Simulation summary

PET-OMat-S (machine-learned potential) run on ordered PdSi0.5Ge0.5 (Pmc21), (1+1) SL finished: G_VRH = 45.37 GPa, Hill-averaged Young's modulus = 122.2 GPa, highest Γ-point phonon frequency of the simulation cell = 326.7 cm-1, Poisson's ratio (Voigt–Reuss–Hill average) = 0.346, polycrystalline longitudinal sound velocity = 4.850 km s⁻¹, polycrystalline transverse sound velocity = 2.351 km s⁻¹